With DFT (r2SCAN), we obtain for Ti4MoN4 (I4/m) an E_form of the lowest-energy stoichiometric antisite pair of 1.26 eV. With DFT (r2SCAN), we obtain for NaSr5Zn6O12 (Pm) (remark: the magnetic order is undecided) a largest atom-resolved magnetic moment of 0.18 μB, a Js of 0.03 T and an unsigned degree of spin polarisation at EF of 51 %. Calculations on MgGa4GeP6 (C222) with DFT (r2SCAN) yield an E_form of -0.46 eV per atom. Calculations on Ca26ThC27Se9 (P-6m2) with B3LYP yield a computed SOC-corrected band gap of 1.23 eV, a ρ of 3.09 g/cm3 and a formation energy ΔEcp relative to the most competing phases of 104 meV per atom. With DFT (r2SCAN), we obtain for the (11-20) surface of CaNi4Ga6 (P-6m2) (no spin) a work function φ of 4.20 eV. With DFT (r2SCAN), we obtain for Hf5Si3N(11-22) (P63/mcm) a work function φ of 3.77 eV. Calculations on LiLa7Ni8O16(O2)8 (P1) with r²SCAN+U (remark: the magnetic order is undecided) yield a magnetization M of 0.00 μB per atom. With r²SCAN, against HSE06's band edges, we obtain for hydrogen at an interstitial site (H_i) in lithium borocarbide (LiBC) (P63/mmc) a donor depth below Ec of 0.32 eV, an acceptor level above the VBM of 1.30 eV, a deepest defect level measured from the nearest band edge of 0.32 eV and a defect formation energy of interstitial hydrogen in the +1 charge state for EF at the top of the valence band of 1.09 eV. With hybrid DFT (HSE06), we obtain for Li2MgHf2N4 (P3m1) a computed minimum direct energy gap of 2.39 eV and a computed SOC-corrected band gap of 1.34 eV. Calculations on the (001) surface of La2Ni2Al (Immm) with RPBE yield a RPBE molecular adsorption energy of N2 of -0.27 eV. Calculations on MnAlSi(110) (P4/nmm) with DFT (r2SCAN) yield a surface energy per unit area of 1.63 J/m2. Calculations on RuSi2(110) (Cmce) with r²SCAN+rVV10 yield an E_vac − E_CBM (semilocal DFT) of 3.95 eV and an ionisation energy I at the semilocal level of 4.73 eV. Calculations on Cu6PtO8 (Immm) with r²SCAN+U yield an average volume per atom of 11.5 Å³ per atom. Calculations on Cs2NiTe2 (Cmmm) with hybrid DFT (HSE06) yield a computed minimum direct energy gap of 2.19 eV and a computed SOC-corrected band gap of 1.40 eV. Calculations on V2ReN3 (P-6m2) with DFT (r2SCAN) yield an average volume per atom of 9.0 Å³ per atom. Calculations on K4BaCu6O12 (Cmmm) with r²SCAN+U yield a ρ of 3.78 g/cm3 and a formation energy ΔEcp relative to the most competing phases of 24 meV per atom.